Simulation summary

With rev-vdW-DF2//r2SCAN+rVV10, we obtain for AlCl3 adsorbed on an amorphous SiO2 surface with 2.1 –OTMS and 2.1 OH per nm² (coverage 0.69 per nm², intact) (remark: not checked against measurements; distant slab atoms move, so it may depend on the cell's size; one small patch, and a learned potential made the glass; counts from the monomer, though the vapour can be largely dimers; the surface is metastable, as it has a lower form) an adsorption energy, negative when adsorption is favourable of -1.47 eV.